Crystal	Symmetry	Method	Minimum Pt–Al interatomic distance [angstrom]	Minimum Pd–Al interatomic distance [angstrom]	Minimum Y–Pd interatomic distance [angstrom]
YPdPtAl	P63mc	r²SCAN	2.58	2.63	2.95